{"formula": "metathesis reaction NbF5 + GeH4 → NbHF4 + GeH3F in the gas phase", "xc": "PW6B95-D3(BJ)//ωB97X-D3(BJ)", "remark": "not checked against measurements; the saddle lies below the separated products", "enthalpy of the singlet transition state relative to the separated reactants at 298 K [kJ mol⁻¹]": 97.3}
{"formula": "monoclinic HfO2", "case": "niobium–strontium complex (NbHf–SrHf), global-minimum configuration found for each charge state", "xc": "HSE06", "remark": "the pair may not be bound; the supercell may bias an open shell's anisotropy; not checked against measurements", "change in defect formation energy at -1.5% volumetric strain under hydrostatic deformation, charge state -3, Fermi level at the VBM [meV]": 344, "change in defect formation energy at +1.5% volumetric strain under hydrostatic deformation, charge state -3, Fermi level at the VBM [meV]": -314, "change in defect formation energy at -2% biaxial strain in the (001) plane for charge state -3, with the Fermi level at the VBM [meV]": 803, "change in defect formation energy at +2% biaxial strain in the (001) plane for charge state -3, with the Fermi level at the VBM [meV]": -728, "change in defect formation energy at -1% strain under uniaxial stress along [100], charge state -3, Fermi level at the VBM [meV]": 209, "change in defect formation energy at +1% strain under uniaxial stress along [100], charge state -3, Fermi level at the VBM [meV]": -214}
{"formula": "reaction of SiH2Br2 with H2 to form SiH3Br and HBr in the gas phase", "xc": "transition-state theory with Eckart tunneling on PBE0-D3(BJ)//ωB97X-D3(BJ)", "remark": "the same calculation in ωB97M-V missed its lab check on rates", "log₁₀[k∞(100 °C)/(cm³ molec⁻¹ s⁻¹)]": -38.5, "log₁₀[k∞(200 °C)/(cm³ molec⁻¹ s⁻¹)]": -32.8, "log₁₀[k∞(300 °C)/(cm³ molec⁻¹ s⁻¹)]": -29.1, "log₁₀[k∞(400 °C)/(cm³ molec⁻¹ s⁻¹)]": -26.5}
{"formula": "tetragonal (P42/nmc) Hf0.5Zr0.5O2 with Se on 6.25% of the anion sites", "case": "stress-free, one quasi-random Hf16Zr16O60Se4 cell", "xc": "LDA", "remark": "not checked against measurements; the tetragonal cell is distorted, and is tetragonal only on average", "smallest pseudocubic lattice constant [Å]": 5.100, "intermediate pseudocubic lattice parameter [Å]": 5.140, "max(apc, bpc, cpc) [Å]": 5.280}
{"formula": "ScAl", "sg": "Pm-3m", "case": "sulfur interstitial migration, p(S2) = 1 bar, dilute-solution approximation, compound formation neglected", "xc": "PBEsol + harmonic transition-state theory on rescaled r²SCAN geometries and vibrations", "remark": "not checked against measurements; the whole cell distorts at a saddle, so it may depend much on the cell's size; beyond the dilute limit, so only a formal value", "log₁₀[Φ/(atoms m⁻¹ s⁻¹)] at 100 °C": 20.4, "log₁₀[Φ/(atoms m⁻¹ s⁻¹)] at 400 °C": 19.2, "log₁₀[Φ/(atoms m⁻¹ s⁻¹)] at 800 °C": 18.7}
{"formula": "single Ta adatom on clean InP(110)", "xc": "rev-vdW-DF2", "remark": "the same calculation in r2SCAN+rVV10 missed its lab check on metal adatoms; the adatom is metastable, as it's lower once it enters or rearranges the surface; it lies within the top layers, so is no ordinary adatom", "energy of adsorption from the free atom (negative for stable adsorption) [eV]": -6.073}
{"formula": "otherwise clean InAs(110)", "case": "reaction Cl* + H* → HCl(g) (recombinative desorption) at two bonded surface atoms (In-Cl and As-H), 1.57 nm² cell", "xc": "ωB97M-V//r²SCAN+rVV10", "remark": "not checked against measurements", "energy change of reaction, final state = separated products [eV]": 1.26, "ΔEr to the adsorbed product state, prior to desorption [eV]": 0.92, "E_des (product) [eV]": 0.35}
{"formula": "Zr", "sg": "P6_3/mmc", "case": "under (10-10)[-12-10] shear, all other stress components relaxed", "xc": "PBEsol", "remark": "not checked against measurements", "engineering shear strain at peak shear stress [%]": 7.0}